At the r2SCAN+D3(BJ) level, CuC4N2H4Cl2 [C2/m] (at 3 GPa) shows a magnetic moment of 0.1 μB/atom.